crystal & space group & method & L* & CIELAB red-green coordinate a* & yellowness (b*) & C* \\
\hline
La2MgCu2 & #127 & r2SCAN & 77 & 3 & 6 & 7 \\
Ni2ZnIn & #225 & r2SCAN & 73 & 4 & 24 & 25 \\
Ag6SF5 & C2/m & r2SCAN & 46 & 0.00 & 4 & 4 \\
Ta4W3Al & Pmmm & r2SCAN & 81 & 1 & 5 & 6 \\